DFT results

PET-MAD-S 1.6 (machine-learned potential) run on Sr4Zn2AlSi5 in P-6m2, Ag substituting for Zn, 1 in 6 (remark: doubtful: the cells may differ in a second way, such as a distortion that only some of them made, so their differences needn't come from the stated change) finished: energy of substitution = 0.40 eV
r2SCAN run on Zr2PdAu in #123, mercury atom occupying a gold lattice site (Hg_Au), 1 in 8 finished: energy of substitution = 0.72 eV
PET-MAD-S 1.6 (machine-learned potential) run on Sr2CuGa in #160, calcium atom occupying a strontium lattice site (Ca_Sr) (site 1 of 2), 1 in 14 finished: energy of substitution = -0.01 eV
r²SCAN+SOC run on SrAg2GaGe in #107, lead atom occupying a silver lattice site (Pb_Ag), 1 in 10 (remark: doubtful: it includes the strain energy of another functional's geometry) finished: energy of substitution = 0.11 eV